DFT results

[HSE06 hybrid DFT] V_O+H near the SiO2/Si0.75Ge0.25(001) interface, with the Si0.75Ge0.25 strained to Si, in the amorphous SiO2, 5.6 Å away from interface 1 (remark: one site in one model; one charge is only metastable; this method missed its lab check): (0/-1) charge transition level above the VBM of Si0.75Ge0.25 = 1.53 eV